Compound & Symmetry & Case & Method & Result \\
\hline
Er$_7$In$_9$O$_{24}$ & R$\bar{3}$ & - & DFT-LDA & formation energy -2.77 eV/atom \\
CaMg$_2$Rh & Pnma & - & DFT (r2SCAN) & density 3.65 g/cm³; energy above competing phases -31 meV/atom; cohesive energy 3.12 eV/atom; states at Fermi level 0.45 per eV per atom \\
RbMn4O8 & P21/m & - & hybrid DFT (HSE06) & calculated least direct gap 2.13 eV \\
YZr$_6$NbN$_8$ & Fm$\bar{3}$m & - & DFT (PBEsol) & magnetic moment 0.00 μB/atom \\
BiAlCl$_6$ & R3 & - & DFT (r2SCAN) & formation energy -1.45 eV/atom \\
LiCu$_2$O$_3$ & Immm & - & r²SCAN+U+rVV10 & largest atomic moment 0.80 μB; magnetisation 0.00 T; size of the spin polarisation at Fermi level 0.00 %; lead of parallel spins over the best other order -107 meV per magnetic atom \\
Ba$_3$Sr$_3$Au$_4$Al$_4$O$_{10}$ & R3 & temperature: 300 & DFT (r2SCAN) & lattice thermal conductivity in r2SCAN at 300 K in the best direction 0.92 W/(m K); mean lattice thermal conductivity with one isotope of each element at 300 K by the Boltzmann equation in r2SCAN 0.83 W/(m K); share of the heat-carrying phonons' scattering that is by four-phonon collisions at 300 K by the Boltzmann equation in r2SCAN 8.0 %; free path beyond which half of the heat is carried at 300 K by the Boltzmann equation in r2SCAN 3.3 nm; lattice thermal conductivity along a at 300 K by the Boltzmann equation in r2SCAN 0.78 W/(m K); lattice thermal conductivity along b at 300 K by the Boltzmann equation in r2SCAN 0.78 W/(m K) \\
BaCaSi & Pnma & - & hybrid DFT (HSE06) & calculated band gap 0.66 eV \\
Ag$_3$Cd$_3$Ga$_{11}$Te$_{20}$ & R3 & - & r²SCAN+rVV10 & magnetic moment 0.00 μB/atom \\
chromium orthoniobate (CrNbO$_4$) & C2/m & - & derived from displacements and Berry phases for the dielectric response (r²SCAN+U) & lowest polar vibration 177 cm⁻¹ \\
BaHfTe$_3$ & Pnma & La on the Ba site & the study of a defect (r²SCAN+rVV10, against HSE06's band edges) & defect's formation energy in mid-gap, under the growth that favours it -0.50 eV \\
V$_2$Mo$_3$H & I$\bar{4}$m2 & (118) face & DFT (PBEsol) & surface energy 3.08 J/m2 \\
BeTaBO$_5$ & P2$_1$/c & - & hybrid DFT (HSE06) & magnetic moment 0.00 μB/atom \\
GaAlSb$_2$ & P$\bar{4}$m2 & pair: Al Ga & a learned potential & cost of the cheapest exchange of two atoms by a learned potential, in cells that it relaxed and DFT didn't -0.01 eV; height of the lowest other order in the smallest cells, or in any if it lies clearly below the crystal, by a learned potential, in cells that it relaxed and DFT didn't -3 meV per atom \\
BeAlAsTe & R3m & temperature: 300, grain: 20 & DFT (r2SCAN) & lattice thermal conductivity in its best direction at 300 K by the Boltzmann equation in r2SCAN 60.72 W/(m K); mean lattice thermal conductivity with one isotope of each element at 300 K by the Boltzmann equation in r2SCAN 65.43 W/(m K); share of the heat-carrying phonons' scattering that is by four-phonon collisions at 300 K by the Boltzmann equation in r2SCAN 10.1 %; free path beyond which half of the heat is carried at 300 K by the Boltzmann equation in r2SCAN 179.7 nm; lattice thermal conductivity along a at 300 K by the Boltzmann equation in r2SCAN 60.72 W/(m K); lattice thermal conductivity along b at 300 K by the Boltzmann equation in r2SCAN 60.72 W/(m K) \\
tetragonal zirconium oxide sulfide & - & - & DFT (r2SCAN) & lattice thermal conductivity along a at 300 K by the Boltzmann equation in r2SCAN 19.02 W/(m K); lattice thermal conductivity along b at 300 K by the Boltzmann equation in r2SCAN 19.02 W/(m K); lattice thermal conductivity along c at 300 K by the Boltzmann equation in r2SCAN 10.46 W/(m K); free path beyond which half of the heat is carried at 300 K by the Boltzmann equation in r2SCAN 18.5 nm; mean lattice thermal conductivity with one isotope of each element at 300 K by the Boltzmann equation in r2SCAN 16.59 W/(m K); share of the heat-carrying phonons' scattering that is by four-phonon collisions at 300 K by the Boltzmann equation in r2SCAN 3.5 % \\